Calculated properties

rev-vdW-DF2 gives a neutral Sb antisite on the Ir site (SbIr) (4-fold site) in Ir3 Mg1 Sb4 Sr2 [P-4m2, tetragonal] (30-atom cell) a density of states within about 0.4 eV of the Fermi energy of 0.396 states/eV per atom.
HSE06 gives Sb substituting for Sn in Ba2Ga3Sn [Pmm2] (1 in 4) a density of states within about 0.4 eV of the Fermi energy of 0.371 states/eV per atom.
HSE06 predicts that substitutional Sn on the Ga site (SnGa) (6-fold site) in Cu2 Ga9 Y3 [C2/m, monoclinic] (1 in 18) has a density of states within about 0.4 eV of the Fermi energy of 0.268 states/eV per atom.
HSE12s gives Fe1 Ti3 [Cmcm, orthorhombic] a density of states within about 0.4 eV of the Fermi energy of 0.912 states/eV per atom.
r²SCAN+rVV10 gives Al1 Cu1 Pt2 [P4/mmm, tetragonal] a density of states within about 0.4 eV of the Fermi energy of 0.205 states/eV per atom.
vdW-DF2 gives Pb substituting for Sb (site 2 of 2) in AuSb4Te7 [P-3m1] (1 in 12) (remark: doubtful: the cells may differ in a second way, such as a distortion that only some of them made, so their differences needn't come from the stated change) a density of states within about 0.4 eV of the Fermi energy of 0.574 states/eV per atom.
r2SCAN predicts that a neutral Hf vacancy (VHf) (next to 4 Fe and 4 Mn) in Fe3 Hf4 Mn1 [P4/mmm, tetragonal] (32-atom cell) (remark: doubtful) has a density of states within about 0.4 eV of the Fermi energy of 0.497 states/eV per atom, an electron spin polarization in an energy window around E<sub>F</sub> of -40.83 %, a net μ<sub>spin</sub> per cell of 7.461 μB and a maximum local spin moment of 2.811 μB.
HSE06 gives a neutral C interstitial defect (C<sub>i</sub>) in Cr1 Ir6 Ti1 [P-6m2, hexagonal] (24-atom cell) (remark: doubtful: a missing or small moment may come from starting with too little spin, or none) a density of states within about 0.4 eV of the Fermi energy of 0.425 states/eV per atom.